Ga6NP4As [R3]
functional: PET-OMAD-S (machine-learned potential)
enthalpy of formation: -0.3 eV per atom

Zn3NiO4 [Cmmm]
functional: LDA
remark: not the ground state; doubtful: it includes the strain energy of another functional's geometry
enthalpy of formation: -1.3 eV per atom

orthorhombic N3 Sc1 Y2 [Immm, orthorhombic]
functional: PBEsol
enthalpy of formation: -1.9 eV per atom

LaYFe2CGe2 [Cm]
functional: PBEsol
enthalpy of formation: -0.6 eV per atom